Simulation summary

Within r2SCAN, Pt on the Ag site in silver tetracyanoborate (AgBC4N4) (#215) (site fraction 1/4) is found to have a calculated widest gap near the Fermi level of 2.188 eV and a calculated gap between filled and empty levels of 0.931 eV.

The (001) surface of Ca-La-Ni-Ga compound CaLa2Ni4Ga2 (#12) (8.0 Å thick) was studied in HSE06, where its calculated band gap equals 0.0 eV.

Within PBEsol, Si on the As site in ordered Cs1.5Na1.5As (#166) (site fraction 1/8) is found to have a net spin moment of the cell of 1.034 μB and a largest spin moment on one atom of 0.421 μB.

The (10-10) surface of Y-Pt-Al compound YPt2Al (#194) (11.2 Å thick) was studied in GAM, where its work function equals 3.6 eV.